DFT results

Within QSGW, ScGa₂AlO₆ (R-3, rhombohedral) is found to have a calculated band gap of 7.30 eV.
NaFeO6Cl (P312) was studied in TASK, where its calculated band gap equals 0.70 eV.
Within HISS, CuZnAlSe₃ (Cm, monoclinic) is found to have a calculated band gap of 2.32 eV.
Mo₃S₃Se₂Te (P3m1, trigonal) was studied in HSE06+D3(BJ), where its calculated band gap equals 0.00 eV.
LaRh₂Si₂N (I4/mmm, tetragonal) (+1.5% biaxial strain in the (100) plane) was studied in HISS, where its calculated band gap equals 0.00 eV.
Within HISS+SOC, Hf₂Al (I4/mmm, tetragonal) is found to have a calculated band gap of 0.00 eV.
Within HSE06, LuScIn₄S₈ (C2/m, monoclinic) (-1% biaxial strain in the (010) plane) is found to have a calculated band gap of 0.00 eV.
Within r²SCAN, Ba₂ScAgO₄ (P4/mmm, tetragonal) is found to have a calculated band gap of 2.31 eV.
Within PBEsol+D3, CN₂OS₂ (P2₁2₁2₁, orthorhombic) (at 4 GPa) is found to have a calculated band gap of 1.67 eV.
Within HSE06, cubic double perovskite Sr₂AlTaO₆ (+1% biaxial strain in the (110) plane) is found to have a calculated band gap of 5.13 eV.
Within LAK, YSc₂InN₄ (Pmmm, orthorhombic) (+0.75% biaxial strain in the (010) plane) is found to have a calculated band gap of 1.27 eV.
Within HSE06, Ta₃MoSnP₃ (Amm2, orthorhombic) (on the lattice of Ta3MoAsP3) is found to have a calculated band gap of 0.00 eV.